Computed values

According to HSE06, Ag2 In1 S4 Sc1 (P222<sub>1</sub>) (2 + 2 superlattice) has a mean separation ⟨d⟩ between scandium and its 4 closest neighbors of 2.451 Å.